Computed values

BaZn2Sb2 in P4/nmm, No. 129; DFT (r2SCAN); ΔHf -0.55 eV/atom
CuAg6Pd5Sn4 in Fmm2, No. 42; GAM (remark: doubtful: it includes the strain energy of another functional's geometry); ΔHf -0.27 eV/atom
Ag2GeS2Te in Cmc21, No. 36; PET-OMat-S (machine-learned potential); ΔHf -0.18 eV/atom
LiLuS2 in I41/amd; DFT-PBEsol; ΔHf -1.86 eV/atom
MgAgO2 in Cmmm, No. 65; DFT-PBEsol; ΔHf -1.43 eV/atom
TaNb3C5 in Cm; DFT-PBEsol; ΔHf -0.09 eV/atom
Y2Cu2Te in P-6m2, No. 187; DFT (LDA); ΔHf -0.73 eV/atom
TaNb3Co2Si4 in C2, No. 5; DFT-PBEsol (remark: doubtful: it relaxed to a cell whose proportions differ from the given one's by over 8%); ΔHf -0.76 eV/atom